Calculated properties

compound; symmetry; system; theory; relative coherence contribution to the lattice thermal conductivity at 300 K (BTE, r2SCAN, one element's mass changed) [%]; Γ_4ph/Γ_total of heat-carrying phonons at 300 K (r2SCAN, BTE, mass of one element changed) [%]; κ-weighted median phonon MFP at 300 K with mass substitution on one element (Boltzmann transport, r2SCAN meta-GGA) [nm]; κL along a at 300 K (BTE, r2SCAN, one element's mass modified) [W/m·K]; b-direction κph at 300 K from the Peierls–Boltzmann equation at the r²SCAN level, with one element assigned a different atomic mass [W/m·K]; κL along c at 300 K (r2SCAN BTE, mass of one atomic species changed) [W/m·K]
Al₂SiTe; I4̄2d, No. 122; temperature: 300, mass of: Si, mass: 72.6; Boltzmann equation in r2SCAN+rVV10, with Si's mass set to 72.6; 0.69; 10.1; 383.1; 24.05; 24.05; 21.81
Ag2ZnSiTe4; I-4; temperature: 300, mass of: Ag, mass: 53.0; Boltzmann equation in r2SCAN+rVV10, with Ag's mass set to 53; 6.66; 27.5; 26.7; 1.55; 1.55; 1.47
BeO₂Zn; I4̄2d, No. 122; temperature: 300, mass of: Be, mass: 65.4; Boltzmann equation in r2SCAN, with Be's mass set to 65.4; 1.35; 4.4; 131.0; 31.52; 31.52; 25.98
Cs2RbBi2NbV2O12; C2/c; temperature: 300, mass of: Rb, mass: 132.9; Boltzmann equation in r2SCAN, with Rb's mass set to 132.9; 41.00; 18.2; 5.9; 0.82; 0.73; 0.95
Ga₂N₄SnZn; I4̄, No. 82; temperature: 300, mass of: Sn, mass: 70.0; Boltzmann equation in r2SCAN, with Sn's mass set to 70; 0.15; 3.6; 313.2; 72.16; 72.16; 73.01
BaCu₂O₄; Cmmm, No. 65; temperature: 300, mass of: Ba, mass: 300.0; Boltzmann equation in r2SCAN, with Ba's mass set to 300; 2.30; 9.8; 14.8; 26.75; 4.10; 4.80
MgGa2GeN4; Pmn21; temperature: 300, mass of: Mg, mass: 70.0; Boltzmann equation in r2SCAN+rVV10, with Mg's mass set to 70; 0.27; 2.9; 411.3; 84.35; 84.15; 87.20
O₄SbSc; Cmmm, No. 65; temperature: 300, mass of: Sb, mass: 180.9; Boltzmann equation in r2SCAN, with Sb's mass set to 180.9; 0.86; 3.3; 70.0; 18.78; 28.62; 52.20